Computed values

HSE06 + spin-orbit coupling gives hole carriers in Ga1 N3 Sr3 (P63/m, No. 176) a (PF/τ)_max (300 K) of 22 ×10¹⁰ W/(m K² s), a (PF/τ)_max (600 K) of 38 ×10¹⁰ W/(m K² s) and a (PF/τ)_max (900 K) of 48 ×10¹⁰ W/(m K² s).
HSE06 + spin-orbit coupling gives conduction-band electrons in chalcopyrite zinc tin arsenide a peak τ-scaled power factor σS²/τ at room temperature under the constraint abs(S) ≥ 100 μV K⁻¹ of 0.83 ×10¹⁰ W/(m K² s).